crystal & symmetry & system & theory & remark & result \\
\hline
amorphous In-Zn oxide (In:Zn = 1:3) & - & In atom (bonded to 6 O; 3.65 Å from the defect) at interstitial H (charge -1; as H on metal; nearest metals Zn at 1.6 Å, Zn at 2.4 Å, Zn at 2.4 Å, Zn at 2.7 Å and Zn at 3.2 Å) & r²SCAN & such values missed their lab check, which had only other elements; a learned potential made the glass; usually not the lowest form at this charge; includes a lasting rearrangement of the glass & ¹¹⁵In quadrupole coupling C_Q (eQV_zz/h) 186 MHz; electric-field-gradient (EFG) asymmetry η 0.62 \\
aqueous cleavage of the Si-O bond of Si(OH)$_{3}$-OB(OH)$_{2}$ (a cluster model of borosilicate glass) by two HF & - & associative route in 1 M pre-associated etchant with 3 extra explicit solvent waters & ωB97M-V/C-PCM//B3LYP-D4 & this method missed its lab check; the change with temperature is unreliable & log10 of the Eyring rate constant per bond (s⁻¹) at 80 °C and 1 M preassociated etchant 1.1 \\
an extra Pb atom in organosilicate glass (SiCOH) with CH2 as a quarter of its bridges & - & Fermi level at mid-gap & DD-PBE0 on r2SCAN geometries & not checked against measurements; the glass is a bond-switching model; no lower charge was tried & energetically favored charge state 1 e \\
Cl interstitial in amorphous In-Ga-Zn-O (In:Ga:Zn = 5:1:6) & - & site-averaged, Fermi level at the conduction band minimum (n-type limit), ½Cl$_{2}$ reference & r²SCAN & a learned potential made the glass; not checked against measurements & ΔE$_{f}$ (charge -1) -0.68 eV \\
+1.5% biaxially strained clean GaAs(110) & - & reaction AsH3(g) → AsH2* + H* (dissociative adsorption; AsH2 goes to the Ga atom and H to the As atom) at two bonded surface atoms (bare Ga and bare As), slab model with a 1.39 nm² lateral cell & r2SCAN+rVV10 & - & Bader partial charge of the reacting gallium atom at the transition state 0.72 e; Bader partial charge of the reacting hydrogen atom at the transition state 0.01 e \\
a 2-atom Fe cluster on α-cristobalite SiO2(101) with 4.9 F per nm² & - & unreacted with the surface & HSE06+D3(BJ)//r2SCAN+rVV10 & the same calculation in r2SCAN+rVV10 missed its lab check; the two forms lie at unlike depths, so it's no preference of shape; rests on an intact structure that is metastable against reacting with the surface; the heaped form may be barely stable, or a saddle; the flat form isn't level & total energy difference, heaped or upright configuration minus flat-lying configuration 0.18 eV \\
IGZO & P2/m & O-Sn pair (O$_{\mathrm{i}}$–Sn$_{\mathrm{In}}$), cations ordered, In site, first shell of 6 O with mean distance 2.19 Å, m$_{tot}$ = 1 μB at q = 0 and 0 μB at q = -1 & HISS & one charge is never the lowest (negative U); it has rearranged away from the named sites; the pair isn't bound at some charges; the carrier changes its orbital on the way; one vibration describes it poorly; from an extrapolated curve; such barriers missed their lab check, and real ones can be far lower & classical barrier for hole capture at charge state -1 (configuration-coordinate diagram) 0.40 eV \\
MgZnO$_{2}$ (Pmc21) with Sn replacing 6.25% of the Mg atoms, i.e. 1.3×10²¹ Sn atoms per cm³ & - & ordered alloy supercell, periodic charge-neutral doping, pristine r2SCAN lattice constants, SOC not included & TASK on r2SCAN geometries & not checked against measurements & computed Sn s gap-level centroid, E − E$_{VBM}$ 1.62 eV; computed Sn s in-gap band minimum above the valence-band edge 1.50 eV; computed E$_{top}$ − E$_{VBM}$ of the Sn s in-gap band 1.65 eV; occupancy of the Sn s gap level 100 %; projected weight on Sn of the Sn s-orbital gap state 29 % \\
F-terminated m-ZrO$_{2}$($\bar{1}$11) (18.0 F nm⁻²) & - & ligand transfer F* + SiCl3(CH3) → Cl* + SiFCl2(CH3), which hands Cl to a top Zr atom (originally bonded to 5 F and 3 O), periodic surface cell, 1.33 nm² in area & rev-vdW-DF2//r2SCAN+rVV10 & not checked against measurements; the starting site has a lower form; the surface is metastable, as it has a lower form & adsorption energy before reaction (negative if bound) -0.41 eV; energy of the separated products relative to the separated reactants -0.07 eV; energy of the adsorbed products relative to the separated reactants, before desorption 0.00 eV; ΔE$_{des}$ of the gaseous product -0.07 eV \\
perovskite-phase BaZrO$_{3}$ with Ce occupying 1 of the Zr sites in 8 formula units & - & SG R$\bar{3}$, σ$_{ij}$ = 0, pseudocubic a ≤ b ≤ c & LDA & not checked against measurements & unit-cell dimension a 4.170 Å; unit-cell dimension b 4.170 Å; unit-cell dimension c 4.170 Å; V/f.u. 72.50 Å^3; average cation–anion–cation bond angle between linked octahedra 166.8 degrees; maximum deviation of the cell angles from 90° 0.2 degrees \\
Sn substituting for Au at the Σ7 (321)[-111] symmetric tilt grain boundary in fcc Au & - & one Sn atom per 0.32 nm² of boundary, pulled along its normal at 0 K with the lateral lattice held, 44-site bicrystal 5.1 Å across at its narrowest with boundaries 12 Å apart, strain counted from the clean bicrystal's length, tension positive & GGA-PBEsol & not fully relaxed & normal stress at 11.25% strain 8.6 GPa; normal stress at 12% strain 5.9 GPa; normal stress at 15% strain 6.2 GPa; normal stress at 18% strain 5.8 GPa \\
c-boron nitride & - & Ni in an interstitial position (Ni$_{\mathrm{i}}$), zero net charge & HSE06 (partly with r2SCAN force constants) + T-matrix & not checked against measurements & first (lowest) phonon-scattering resonance frequency, from phase shifts, whether sharp or broad 3.4 THz \\
the reaction CuO(Cp)* → CuO* + (Cp)* on Cu(111) & - & - & r2SCAN+rVV10//rev-vdW-DF2 & the same calculation in rev-vdW-DF2 missed its lab check & reaction barrier measured from the adsorbed reactant 0.59 eV \\
reaction MoBr* + H* → Mo* + HBr* on Si-terminated hexagonal MoSi2(10-11) & - & - & r2SCAN+rVV10//rev-vdW-DF2 & the same calculation in rev-vdW-DF2 missed its lab check; the saddle is mainly another motion than the bond's breaking; the top lies below the separated reactants or products & E$_{a}$ relative to separately adsorbed reactants 2.64 eV \\
breaking of the silicon-oxygen (Si-O) bond of Si(CH$_{2}$NH$_{2}$)(OH)$_{2}$-OSiH$_{3}$, a cluster model of a low-k film or a silane monolayer, by HF plus H$_{3}$O⁺ in water & - & associative route in 1 M pre-associated etchant with 3 extra explicit solvent waters & ωB97M-V/C-PCM//B3LYP-D4 & this method missed its lab check; the change with temperature is unreliable & log10 of the Eyring rate constant per bond (s⁻¹) at 80 °C and 1 M preassociated etchant 8.0 \\
the reaction RuCl2* → RuCl* + Cl* on Ru/Si-terminated CsCl-type RuSi(110) precovered with 14.4 Si per nm² & - & 0.97 nm² cell & harmonic transition-state theory on rev-vdW-DF2 & this method missed its lab check on clean surfaces' barriers; the surface itself rearranges; an adsorbed state may be short-lived; the saddle has no imaginary mode on a rigid slab; a lower path, on which other bonds change too, may exist & log10 of the forward rate coefficient in s⁻¹ at 200 °C 7.5; log10 of the forward rate coefficient in s⁻¹ at 300 °C 8.4; log10 of the forward rate coefficient in s⁻¹ at 400 °C 9.0 \\
solid B3N3Cl6 (SMILES ClB1N(Cl)B(Cl)N(Cl)B(Cl)N1Cl) & - & molecular crystal, space group R3, 1 formula unit per primitive cell & r2SCAN-D4//rev-vdW-DF2 & the same calculation in rev-vdW-DF2 missed its lab check on differences between like compounds; melting and decomposition are ignored & log10 of the vapor pressure in Pa at 25 °C -0.3; log10 of the vapor pressure in Pa at 75 °C 2.0; log10 of the vapor pressure in Pa at 125 °C 3.7; log10 of the vapor pressure in Pa at 175 °C 5.0; temperature at which the vapour pressure of the solid reaches 1 Torr 351 K \\
pristine am-Al$_{2}$O$_{3}$ surface & - & C atom (in C2H6In; bonded to 3 H and In; one of 2 alike) of reacted InMe3 (split into C2H6In (on O) and CH3 (on Al)), θ = 0.90 nm⁻² & PBEsol ΔSCF on r2SCAN+rVV10 geometries & not checked against measurements; one small patch, and a learned potential made the glass; other products may be lower & C 1s XPS chemical shift vs. gas-phase In(CH3)3 (C bonded to 3 H and In) -0.03 eV \\
AlH(CH$_{3}$)$_{2}$* dissociating to Al(CH$_{3}$)$_{2}$* + H* on Al/Ni-terminated NiAl(110) at 3.0 Me-amd/nm² & - & 1.64 nm² cell, Me-amd: N,N'-dimethylacetamidinate & harmonic transition-state theory on RPBE//rev-vdW-DF2 & - & log10 of the backward rate constant in site⁻¹ s⁻¹ at 300 °C and unit coverages 6.7; log10 γ (reaction probability per gas-phase collision with the surface, no blocking by the layer, 300 °C) -19.2 \\
HfO2 & P42/nmc & Co on Hf's site, with the pure elements as reservoirs & rev-vdW-DF2 with HSE06 band edges & not checked against measurements & defect formation energy E^f for a mid-gap Fermi level 7.75 eV; most stable charge state with the Fermi level at midgap -2 e \\
a-HfO$_{2}$/a-SiO$_{2}$ between TiN(001) electrodes with 1.7 extra O atoms per nm² & - & added O atom (bonded to 5 Ti at 2.08 to 2.24 Å; in the electrode's outer plane against the amorphous HfO2) at O on N's site (in the electrode's outer plane against the amorphous HfO2) in a stack & PBEsol ΔSCF on r2SCAN geometries & atoms' shifts narrowly missed their lab check; one small model of the interface; the stack has a lower, rebuilt form; the oxide's binding energies are probably too high & O 1s BE (vs. E$_{F}$, calibrated to one measured line) 530.83 eV \\
Si dangling bond back-bonded to two N and one O near the Si$_{2}$N$_{2}$O/Si(001) interface & - & 3.4 Å into the amorphous Si2N2O from interface 2, total charge 0, reaction: Si• + HF → Si-F + H & RPBE & one path at one site in one model; the released atom ends up bonded, not free; an end point may not be fully relaxed; the reactants have a lower arrangement; not checked against measurements & energy of reaction (final minus initial state) -0.95 eV \\
dissociation of adsorbed Si$_{3}$H$_{8}$ into adsorbed SiH$_{3}$SiH$_{2}$SiH$_{2}$ and H on the Cl-covered, Si-terminated TaSi$_{2}$(10$\bar{1}$2) surface (9.2 Cl nm⁻²) & - & slab area 1.53 × 10⁻¹⁴ cm² per cell & harmonic transition-state theory on rev-vdW-DF2 & this method missed its lab check on clean surfaces' barriers; the surface itself rearranges; an adsorbed state may be short-lived; it may split as it lands; the layer has a lower arrangement that the search missed; the layer rearranges into a higher form than its reference, and a lower one may exist; may include a further rebuilding of the surface; the layer is metastable; getting through the layer probably has a higher barrier & log10 of the forward rate coefficient in s⁻¹ at 200 °C 1.3; log10 of the forward rate coefficient in s⁻¹ at 300 °C 2.9; log10 of the forward rate coefficient in s⁻¹ at 400 °C 4.1 \\
bixbyite indium oxide & - & Zn-N pair (Zn$_{\mathrm{In}}$–N$_{\mathrm{O}}$), charge -1, spin 1/2, on the In site with 6 O at a mean 2.19 Å, about C1 symmetry, nucleus: In with 5 O at 2.15 to 2.28 Å and 1 N at 2.16 Å, 2.16 Å from the atom with the most spin & HSE06 & the isotropic part lacks core polarization & ¹¹⁵In HFC tensor principal value closest to zero -185 MHz; ¹¹⁵In A-tensor principal component (middle in magnitude) -189 MHz; principal ¹¹⁵In hyperfine coupling constant of largest magnitude -199 MHz \\